{"formula": "Co at the symmetric tilt GB in hcp Ru with boundary plane (10-13) and tilt axis [1-210]", "case": "replacing Ru, 4.5 solute atoms per nm²", "xc": "r²SCAN", "minimum Co-Ru distance [Å]": 2.46, "shortest cobalt-cobalt distance [Å]": 2.70, "net atomic charge of the Co solute from Bader analysis [e]": 0.22, "change in grain boundary normal expansion with respect to the clean boundary [Å]": -0.08}